First-principles data

crystal  symmetry  system  theory  remark  result
nickel monosilicide  Pnma  vacancy-assisted Mo migration, at a Ni lattice site with a paired Ni vacancy, cell axes ordered b < a < c  PBEsol on r2SCAN geometries  the same calculation in r2SCAN missed its lab check  Q at fixed vacancy concentration 1.88 eV
SiH₃I/RuSi(110) (CsCl-type, Ru/Si-terminated)  -  -  RPBE//rev-vdW-DF2  the same calculation in rev-vdW-DF2 missed its lab check; a pose with a barely broken bond is lower; some starts fell apart, so it may be short-lived  E_ads (negative if bound) -0.92 eV; ΔEf (vs. SiH₄(g), HI(g), H₂(g)) -1.53 eV
non-crystalline In–Ga–Zn oxide with [In]:[Ga]:[Zn] = 4:1:1  -  Ga atom (bonded to 4 O; 2.99 Å from the defect) at interstitial H (charge +1; as a hydroxyl; nearest metals In at 2.4 Å, In at 2.8 Å, In at 2.8 Å, In at 2.9 Å and Ga at 3.0 Å)  r²SCAN  not checked against measurements; a learned potential made the glass; without the cell's charged background, about 0.2 eV higher per unit of positive charge; with the core hole its sign may differ  initial-state contribution to the Ga 1s binding energy shift from the average over Ga atoms in the defect-free film -0.07 eV; defect-induced initial-state shift in the Ga 1s binding energy of the same atom -0.01 eV
Al(C₂H₅)Cl* → Al(C₂H₅)* + Cl* on Al/Rh-terminated RhAl(110)  -  -  RPBE//rev-vdW-DF2  -  forward barrier Ea,fwd, referenced to the adsorbed reactant 0.12 eV
near-interface O vacancy in Al₂O₃/4H-SiC(0001)  -  2.2 Å into the amorphous Al2O3 from interface 2, the C face, (000-1), of 4H-SiC against Al2O3, at a site bonded to 3 Al, Fermi level at the VBM of 4H-SiC, against O2 molecules  HSE  one site in one model; includes a wider rearrangement of the stack; not checked against measurements  defect formation energy in charge state +1 4.25 eV
gas-phase ion-pair formation e⁻ + TiCl3(OtBu) → TiCl3⁻ + OtBu⁺ (rearranged) + e⁻  -  -  r2SCAN-D4//ωB97X-D3(BJ)  not checked against measurements  0 K thermochemical threshold energy 8.46 eV
Sc–O bond cleavage in Sc(OH)₂(H₂O)-OSc(OH)₂(H₂O) (a cluster model of Sc₂O₃) by OH⁻ in aqueous solution  -  3 more waters included explicitly, 1 mol dm⁻³ etchant, proceeds by hydrolysis  ωB97M-V/SMD//B3LYP-D4  this method missed its lab check; the metal has fewer neighbors than in many solids, so may react far more easily than its film; the metal may hold too few waters; ωB97M-V's barriers on metals are below measured ones; forms with a further bridge, which can be much lower, were left out  ΔG‡ component at 25 °C from the electronic energy in vacuum 23.8 kJ/mol; continuum solvation contribution to the Gibbs energy of activation at 25 °C 20.9 kJ/mol; ZPE correction to the activation free energy at 25 °C 3.9 kJ/mol; thermal enthalpy contribution to ΔG‡ at 25 °C -4.7 kJ/mol; −TΔ‡S (25 °C) 10.5 kJ/mol
CH₃NH₂* → CH₃NH* + H* on Al/Co-terminated CoAl(110)  -  -  harmonic transition-state theory on rev-vdW-DF2  this method missed its lab check on barriers  200 °C forward rate constant, log10(k/s⁻¹) 4.9; 300 °C forward rate constant, log10(k/s⁻¹) 6.3; 400 °C forward rate constant, log10(k/s⁻¹) 7.3; lg(k_rev/s⁻¹) at 300 °C, site-normalised, unit coverages 1.9; log10 of the fraction of gas-phase collisions with the surface that lead to reaction at 300 °C -1.5
single gas-phase pair of neutral C and Cd atoms  -  lowest electronic state found, classical scattering, repulsive part of the potential, vs. center-of-mass energy  scalar-relativistic LDA  not checked against measurements  momentum-transfer cross section at 100 eV 2.56 Å²; momentum-transfer cross section at 300 eV 1.49 Å²; momentum-transfer cross section at 1000 eV 0.732 Å²; momentum-transfer cross section at 3000 eV 0.319 Å²
process TiFCl(g) + e⁻ → TiF(g) + Cl⁺(g) + 2e⁻  -  -  r2SCAN-D4//ωB97X-D3(BJ)  not checked against measurements  0 K thermochemical threshold energy 18.01 eV
AlBr₂I* → AlBr₂* + I* on Al/Sc-terminated Al₃Sc(111)  -  -  RPBE//rev-vdW-DF2  this method puts whole depositions too far uphill  reaction energy with each species adsorbed separately -0.19 eV
amorphous Ga-Zn oxide (Ga:Zn = 5:1)  -  Zn atom (bonded to 4 O; 3.52 Å from the defect) at an O vacancy (charge 0; the missing O was bonded to 3 Ga; nearest metals Ga at 1.4 Å, Ga at 1.5 Å, Ga at 2.1 Å, Ga at 3.2 Å and Ga at 3.3 Å)  r²SCAN  such values missed their lab check; a learned potential made the glass; the sign means little, as η is near 1  C_Q(⁶⁷Zn) 20.6 MHz; asymmetry parameter η of the electric field gradient tensor 0.93